Simulation summary

Pb6SSeTe4 in Cm by r2SCAN+rVV10 (remark: doubtful) → electron band mass 0.21 m₀
NaLiWO4 in I-4 by r²SCAN (remark: doubtful) → electron band mass 2.21 m₀
C8H12S4 in P-1 by LDA (remark: doubtful) → electron band mass 2.68 m₀
SiSe2 in I-42d, at 6 GPa by rSCAN → electron band mass 0.37 m₀
Mg2SiO4 in P-3m1, -1.6% biaxial strain in the (0001) plane by MS2 → electron band mass 0.41 m₀
B5P2AsSb2 in P1, P1 order with 56% unlike pairs by TASK → electron band mass 0.28 m₀
Co2BiAsS2 in P21, on the lattice of Ir2BiAsS2 by mBJ → electron band mass 2.12 m₀
K2SnF6 in Fm-3m by SCAN → electron band mass 0.70 m₀